Task: estimate the rev-vdW-DF2 on r²SCAN+rVV10 geometries result for the reaction Si-O + H2O → Si-OH + H-O of one molecule with one Si-O bond in amorphous SiO2 (OH/Si = 1/6, modeled as Si36O75H6) (for cleavage of one 1.63 Å bond selected for a low transition-state energy, where the attacked Si has 4 O neighbors and the departing O has 2 Si neighbors, with an Si–O–Si angle of 138°) (remark: not checked against measurements; the glass is a bond-switching model).
Answer: energy of the molecule beside the bond before it reacts (relative to the free gas and the empty glass) -0.33 eV

Q: What does r²SCAN+rVV10 give for a free-standing ZrO2 slab (parent phase: antipolar orthorhombic Pbca, orientation: (211), cation layers: 4) (Miller indices referred to a 10.1 × 5.3 × 5.1 Å cell, clean surface) (remark: not checked against measurements; the k-mesh can miss a band edge)?
A: The ionisation energy (mean of both faces) is 7.07 eV, the electron affinity (mean of both faces) is 3.05 eV and the calculated band gap (counting any surface states) is 4.0 eV.

Q: What does transition-state theory on ωB97M-V//PBE0-D3(BJ) give for the gas-phase reaction Ti(MeCp)Et3 → Ti(MeCp)HEt2 + C2H4 (remark: not checked against measurements)?
A: The log10 of the high-pressure rate constant in s⁻¹ (200 °C) is -1.8, the log10 of the high-pressure rate constant in s⁻¹ (300 °C) is 0.7 and the log10 of the high-pressure rate constant in s⁻¹ (400 °C) is 2.5.

Task: estimate the LAK ΔSCF on r²SCAN geometries result for an In atom (with a share of the trapped electrons; neighbours O at 2.05, 2.10, 2.24 and 2.38 Å; nearest metal In at 2.89 Å; 2.71 Å from the defect) at interstitial H (charge -1; as a hydroxyl; nearest metals In at 2.7 Å, In at 2.7 Å, In at 2.8 Å, In at 3.0 Å and In at 3.1 Å) in In2O3 in the amorphous state (remark: not checked against measurements; a learned potential made the glass; it may ionize in a larger cell; metals trap two of the electrons, and in HSE06 such forms are almost never as stable as charge +1; without the cell's charged background, about 0.2 eV higher per unit of positive charge).
Answer: core-level In 3d binding-energy shift (relative to its element's mean in the defect-free film) -0.34 eV

Q: What does HSE06 on r²SCAN geometries give for an O atom (neighbours Ga at 1.86 Å (which has 4 O), Zn at 1.99 Å (4 O), Zn at 2.08 Å (4 O), Zn at 2.15 Å (3 O); 3.47 Å from the defect) at an O vacancy (charge +1; the missing O was bonded to 4 Zn; nearest metals Zn at 1.8 Å, Zn at 2.4 Å, Zn at 2.5 Å, Zn at 2.5 Å and Ga at 3.2 Å) in amorphous Ga-Zn oxide (Ga:Zn = 1:2) (remark: a learned potential made the glass; this form is never the stable one in HSE06)?
A: The net s spin on the atom (in its PAW sphere) is 0.007 electrons and the net p spin on the atom (in its PAW sphere) is 0.027 electrons.

Q: What does r²SCAN+rVV10 give for O3 adsorbed on H-terminated 4H-SiC(0001), with one H on each top Si atom (undissociated, 1.02 molecules/nm²) (remark: at best metastable, as a reacted form is lower in r2SCAN+rVV10)?
A: The net Bader charge on the adsorbate is -0.06 e and the vacuum level shift on adsorption is 0.04 eV.

Q: What does LAK give for CaNi2Zn3 [#191] (geometry optimized at the r²SCAN level)?
A: The mean Fermi velocity is 5.25 ×10⁵ m/s.

Q: What does r²SCAN-D4//ωB97X-D3(BJ) give for gaseous IrClBr3⁻ (triplet, anion of: tribromochloroiridium) (remark: the singlet is spin-contaminated, so the true gap is probably about twice this)?
A: The electronic energy of the singlet relative to the triplet is 0.22 eV.

Q: What does G₀W₀@r²SCAN + r²SCAN relaxation energies give for interstitial Ar in ZrSiO4 [I41/amd] (remark: the carriers may be the host's own; a lower state may be missing; the guest may have taken a host atom's site; the host's gap may be too narrow; the carriers probably lie mostly on the host's atoms; not converged with the cell's size; not checked against measurements)?
A: The transition level above valence band (+2/0) is 1.85 eV.

Task: estimate the ωB97M-V//r²SCAN+rVV10 result for a neutral Ge atom on Si's site in Si(001)-(2×1)-H surface with the in-plane lattice strained −1.5% from its unstrained value (in-plane supercell area 2.29 nm²) (remark: r2SCAN+rVV10 missed its lab check).
Answer: segregation energy from the ninth atomic layer to the sixth atomic layer (negative if favourable) 0.00 eV

Task: estimate the DFT-r2SCAN result for an O atom (bonded to 3 In and 1 Zn; 2.75 Å from the defect) at interstitial H (charge +1; as a hydroxyl; nearest metals Zn at 2.4 Å, In at 2.7 Å, In at 2.7 Å, Zn at 2.8 Å and In at 2.9 Å) in amorphous In-Zn mixed oxide with a molar In-to-Zn ratio of 2:1 (remark: such values missed their lab check; a learned potential made the glass; includes a lasting rearrangement of the glass; the sign means little, as η is near 1).
Answer: quadrupole coupling C_Q of ¹⁷O 2.87 MHz and field-gradient asymmetry η 0.94

Q: What does LC-ωPBE-D3(BJ)/SMD//B3LYP-D4 give for the wet-etch step in which aqueous OH⁻ cleaves the Ge-H bond of the Ge cluster model GeH(GeH3)2-H (1 further explicit water, etchant at 1 mol/L, direct path with no adduct) (remark: this method missed its lab check; the change with temperature is unreliable; with so few waters the separated reactants lie too high, so the etchant seems too reactive; ωB97M-V's barriers for Ge and SiGe are far above those from measured etch rates)?
A: The log10 of the Eyring rate per bond in s⁻¹ (80 °C, 1 mol/L of etchant) is -3.7.

Q: What does RPBE-D3//r²SCAN+rVV10 give for CF3 adsorbed on amorphous SiO2 with 4.1 OH per nm² (coverage 0.69 per nm², intact) (remark: the same calculation in r2SCAN+rVV10 missed its lab check; one small patch, and a learned potential made the glass; the surface is metastable, as it has a lower form; at best metastable, as a reacted form is lower in r2SCAN+rVV10)?
A: The adsorption energy (negative if bound) is -0.21 eV.

Q: What does RPBE//r²SCAN+rVV10 give for pre-fluorinated wurtzite ZnO(10-10) (rearranged, F-bearing) that has lost 3.0 O/nm² and gained 2 F in place of each lost atom (1.34 nm² slab cell) (remark: a rebuilt layer, which a real surface needn't reach)?
A: The shift of the vacuum level from the unmodified surface (against the potential deep in the slab) is 0.12 eV.

Task: estimate the DFT (LDA) result for lanthanum-doped Al0.75Sc0.25N, hexagonal BN-like polymorph with planarity enforced, 8.33% cation-site doping (epitaxially strained to the (0001) plane of the wurtzite phase at +2% biaxial strain, single Al32Sc12La4N48 SQS) (remark: not checked against measurements).
Answer: lattice constant a 3.337 Å and lattice constant c 4.493 Å

Task: estimate the DD-PBE0 on HSE06 geometries result for interstitial O in HfO2 [Pca21] (charge -1, spin 1/2, about C1 symmetry, nucleus: O with 1 O at 2.00 Å and 4 Hf at 2.07 to 2.88 Å, part of the defect and with the most spin) (remark: this charge is never the stable one; the electron may be partly the host's own).
Answer: isotropic ¹⁷O hyperfine coupling a -60.2 MHz, axial ¹⁷O hyperfine coupling b (A∥ = a + 2b) -89.5 MHz, quadrupole coupling eQVzz/h of ¹⁷O -8.15 MHz and net spin on the atom (in its Voronoi cell) 0.543 electrons

Q: What does ωB97M-V//ωB97X-D3(BJ) give for the gas-phase dissociation Ga(allyl)2⁻ → Ga(allyl)⁻ (rearranged) + allyl (remark: not checked against measurements)?
A: The dissociation energy at 0 K is 2.22 eV.

Task: estimate the r²SCAN+rVV10//rev-vdW-DF2 result for the Langmuir–Hinshelwood step cyclo[C(CHCH)CHCHCHCH](a) + O(a) → cyclo[C(CHC)CHCHCHCH](a) + OH(a) over Ir(111) (remark: the same calculation in rev-vdW-DF2 missed its lab check).
Answer: activation barrier from the separately adsorbed reactants 1.48 eV

Task: estimate the DFT-r2SCAN result for an O atom (bonded to 2 In and 2 Zn; 3.29 Å from the defect) at interstitial H (charge +1; as a hydroxyl; nearest metals Zn at 2.3 Å, Zn at 2.6 Å, Zn at 2.6 Å, Zn at 2.7 Å and Ga at 2.8 Å) in InGaZnO4 in the amorphous state (remark: such values missed their lab check; a learned potential made the glass).
Answer: quadrupole coupling C_Q of ¹⁷O -3.04 MHz and field-gradient asymmetry η 0.11

Q: What does DFT-HSE06 give for an O atom (bonded to 3 Sn at 2.06 to 2.07 Å; 5.8 Å into the rutile SnO2 from the interface) in a stack of amorphous SiO2 on rutile SnO2(101) (remark: one small model of the interface)?
A: The intrinsic-atomic-orbital (IAO) charge of O (ground state) is -0.89 e.

Q: What does DFT-PBEsol give for tetragonal (P42/nmc) HfO2 with La on 6.25% of the cation sites and compensating vacancies on 1.56% of the O sites (clamped to the polar phase's (111) plane at +2% biaxial strain, in its own lowest orientation, one quasi-random Hf30La2O63 cell) (remark: the same calculation in r2SCAN+rVV10 missed its lab check; the tetragonal cell is distorted, and is tetragonal only on average)?
A: The mean static permittivity (at fixed strain) is 30.0, the static permittivity normal to the film (at fixed strain, with its fourfold axis at about 55° to the film's normal) is 24.9, the lowest principal static permittivity (at fixed strain) is 22.7, the middle principal static permittivity (at fixed strain) is 28.8 and the highest principal static permittivity (at fixed strain) is 38.5.

Q: What does rev-vdW-DF2 give for the reaction H2O* + Br* → HBr* + OH* on Mo(321) (remark: not checked against measurements)?
A: The reaction energy (each species adsorbed separately) is 1.01 eV.

Q: What does r²SCAN+rVV10//rev-vdW-DF2 give for the reaction Zn(C2H5)* + WF6* → Zn(C2H5)F* + WF5* on W(110) (remark: this method puts whole depositions too far uphill; an adsorbed state has a lower form, perhaps behind a barrier; an adsorbate has partly split)?
A: The reaction energy (each species adsorbed separately) is -1.94 eV.

Task: estimate the ωB97M-V//r²SCAN+rVV10 with a CCSD(T) cluster correction result for the reaction Si-H* + SiMe3(OMe) → Si-SiMe3* + MeOH (ligand exchange on a hydrogen-ended surface) on Si(100)-(2×1)-H with singly H-terminated dimer atoms (in-plane supercell area 1.18 nm²) (remark: not checked against measurements).
Answer: activation barrier (from the adsorbed state) 2.11 eV, transition-state energy (relative to the separated reactants) 1.69 eV, reverse barrier (from the adsorbed products) 1.38 eV and overall barrier (largest rise from any state to a later one, desorption included) 2.11 eV

Task: estimate the a collision-limit estimate on ωB97M-V//PBE0-D3(BJ) result for the gas-phase reaction Zr(nPr)Cl3 → ZrCl3 + nPr (remark: not checked against measurements).
Answer: log10 of an upper bound on the high-pressure rate constant in s⁻¹ (200 °C) -11.5, log10 of an upper bound on the high-pressure rate constant in s⁻¹ (300 °C) -6.1 and log10 of an upper bound on the high-pressure rate constant in s⁻¹ (400 °C) -2.4

Q: What does HSE06 on r²SCAN+rVV10 geometries give for polar orthorhombic (Pca21) HfO2 with Pb on 3.12% of the cation sites and compensating vacancies on 1.56% of the O sites (stress-free, one quasi-random Hf31PbO63 cell, uniform polarization reversal with the polar and spacer layers swapping roles) (remark: not checked against measurements; may be too low, as this method's own top may lie elsewhere; another path to the same state is lower)?
A: The switching barrier is 54.7 meV per formula unit.

Q: What does r²SCAN + a Boltzmann size-effect model give for CaCu2Ge2 [I4/mmm] ((110) top surface, current along [1-10], single crystal with fully diffuse surfaces) (remark: not checked against measurements; its bulk resistivity comes from a calculation that missed its lab check)?
A: The thin-film resistivity at 295 K (5 nm thick) is 25.3 μΩ cm, the thin-film resistivity at 295 K (10 nm thick) is 18.6 μΩ cm and the thin-film resistivity at 295 K (20 nm thick) is 15.0 μΩ cm.

Q: What does LAK on r²SCAN geometries give for an O atom (bonded to 4 In and 1 Ga; to 3 In and 1 Ga without the defect; 3.53 Å from the defect) at interstitial H (charge -1; as a hydroxyl; nearest metals Zn at 2.3 Å, In at 2.6 Å, In at 2.8 Å, Zn at 2.9 Å and In at 2.9 Å) in a-In–Ga–Zn–O with cation ratio In:Ga:Zn = 5:1:6 (remark: such values missed their lab check; a learned potential made the glass; it may ionize in a larger cell; metals trap two of the electrons, and in HSE06 such forms are almost never as stable as charge +1; the sign means little, as η is near 1)?
A: The quadrupole coupling C_Q of ¹⁷O is 2.70 MHz.

Task: estimate the ωB97M-V//ωB97X-D3(BJ) result for gaseous Hf(OH)4 (name: tetrahydroxohafnium).
Answer: O 2p share of the orbital emptied by vertical ionization 99 % and root-mean-square radius of the orbital emptied by vertical ionization 2.0 Å

Task: estimate the B3LYP-D4/C-PCM result for the fourth transition state in the aqueous cleavage of the Si-O bond of SiF3-OAs(OH)2 (a cluster model of arsenic-doped oxide) by acid hydrolysis with H3O⁺ (3 further explicit waters, etchant at 1 mol/L, associative path; at this point: Si-O breaks).
Answer: Si-O distance (bond to the leaving group) 2.185 Å and magnitude of the imaginary frequency 154 cm-1

Task: estimate the r²SCAN+rVV10 with HSE06 band edges result for a substitutional La impurity at the Ge site in orthorhombic germanium selenide (chemical potentials referenced to the elemental phases) (remark: not converged with the cell's size; not checked against measurements).
Answer: formation energy with Fermi level in mid gap -4.32 eV and most stable charge with Fermi level in mid gap 1 e

Task: estimate the ωB97M-V/SMD//B3LYP-D4 with no outer waters result for [Pt(C3H4N2)(OH)(H2O)2]⁺ in aqueous solution (square planar, singlet, ligand bound by 1 ring N, protonated at ring N; ligand, in any protonation state: imidazole).
Answer: intrinsic atomic orbital charge on Pt 0.85 e, intrinsic atomic orbital charge on the imidazole ligand 0.33 e, intrinsic atomic orbital charge on the hydroxide ligand -0.57 e, mean intrinsic atomic orbital charge per water ligand 0.19 e and intrinsic atomic orbital charge on the most positive H 0.449 e